ZnTe in F-43m, Cl on Te's site, net spin 1 μB at charge 0 and 0 μB at charge -1; HSE06 (remark: one charge is never the lowest (negative U)); transition level ε(0/-) measured from the VBM 1.27 eV; transition level ε(0/-) measured down from the CBM 0.97 eV
Cl adatom on a freestanding SnO monolayer; dielectric-dependent range-separated hybrid r²SCAN (remark: one charge is never the lowest in HSE06 (negative U); such values missed their lab check); transition level ε(+/0) measured from the VBM 2.76 eV; transition level ε(+/0) measured down from the CBM 2.86 eV; Fermi-level position of the +1/0 charge-state transition, with the vacuum level as zero -4.29 eV; transition level ε(0/-) measured from the VBM 2.19 eV; transition level ε(0/-) measured down from the CBM 3.43 eV; Fermi-level position of the 0/-1 charge-state transition, with the vacuum level as zero -4.87 eV